In2O [Pn-3m] by PBEsol → ρ_calc 6.478 g cm⁻³, mean distance to the closest neighbouring atom 2.170 angstrom, cell parameter a 5.012 angstrom, average distance from the In site to its 2 nearest neighbors 2.170 angstrom; vs measured: In2O (phase not stated): density = 6.99 g/cm³
NiFeGe2 [#26] by PBE → E_form -0.2 eV per atom
hafnium indium carbide (Hf2InC) [#194], lattice parameters set to Nb2InC values by PBE → mean distance to the closest neighbouring atom 2.414 angstrom, average distance from the Hf site to its 3 nearest neighbors 2.212 angstrom
FeNiB2 [Amm2], +0.5% biaxial strain in the (001) plane by PET-OMat-S (machine-learned potential) → V/N 8 Å^3/atom
Cu2YLaSb4 [#99], +1.2% uniaxial strain parallel to [100] by LDA → density of electronic states g(E) within roughly 0.2 eV on either side of the Fermi level 0.314 states/eV per atom, E_strained − E_unstrained 1.016 meV atom⁻¹, stress along the uniaxial loading direction (positive for tension) 1.011 GPa
PtNi3Si4 [R3] by PBEsol → density of electronic states g(E) within roughly 0.2 eV on either side of the Fermi level 0.372 states/eV per atom
Sn2Cu3Ni3 [#25], ε_biax = +3% in the (100) plane by r2SCAN → V/N 14 Å^3/atom
indium(I) chloride (InCl), two-dimensional (2D) nanosheet by PBE → mean distance to the closest neighbouring atom 2.853 angstrom, thickness d from the bottommost to the topmost atom 3.400 angstrom, cell parameter a 4.433 angstrom, average distance from the Cl site to its 5 nearest neighbors 3.116 angstrom
AlSc6BiN8 [#25] by MACE-MPA-0 (machine-learned potential) → lowest optical phonon frequency at Γ (imaginary shown as negative) -224.4 1/cm
BaMnAsBi [I4/mmm] by HSEsol → magnetization M 0.0 Bohr magnetons per atom
Ga4Se3S [#156], ε_biax = -1.2% in the (0001) plane by SevenNet-l3i5+D3(BJ) (machine-learned potential) → V/N 23 Å^3/atom
AgInPCl [P-6m2], at 2 GPa by SCAN → density of electronic states g(E) within roughly 0.2 eV on either side of the Fermi level 0.454 states/eV per atom, average electron speed at the Fermi level 5.679 10⁵ m/s
NbSeS, sheet by MACE-MPA-0 (machine-learned potential) → E_form -1.0 eV per atom
Ta2LiO5 [#59], lattice parameters set to LiV2O5 values by PBE+D3(BJ) → density of electronic states g(E) within roughly 0.4 eV on either side of the Fermi level 0.194 states/eV per atom
TiSiC2 [#160] by r2SCAN → single-crystal elastic constant C33 386.3 GPa, single-crystal elastic constant C44 35.56 GPa, Poisson's ratio from the Hill-averaged bulk and shear moduli 0.322
HfAl [P-6m2] by PET-OMat-S (machine-learned potential) → lowest optical phonon frequency at Γ (imaginary shown as negative) 142.8 1/cm